Computed values

Formula, System, Method, Remark, "Change in transition-state energy from the clean surface, with both energies relative to the gas [eV]"
"loss of one O atom from adsorbed MoO₂ to the Mo(110) surface, leaving MoO* and O*, at an oxygen precoverage of 10.7 atoms per nm²", A = 1.12 nm², rev-vdW-DF2, "this method missed its lab check on clean surfaces' barriers; the layer has a lower arrangement that the search missed; the barrier may be too high, as the path starts above the reactants' lowest state; the saddle has no imaginary mode on a rigid slab; the layer rearranges into a higher form than its reference, and a lower one may exist; the barrier may be too low, as DFT didn't follow the whole path; the clean surface's value is doubtful", 2.83
NH₃* decomposition to NH₂* + H* over Ru(0001) in the presence of coadsorbed ethylcyclopentadienyl (EtCp) at 1.9 nm⁻², A = 1.59 nm², r²SCAN+rVV10//rev-vdW-DF2, the same calculation in rev-vdW-DF2 missed its lab check on clean surfaces' barriers; the clean surface's cell may differ in width, 0.33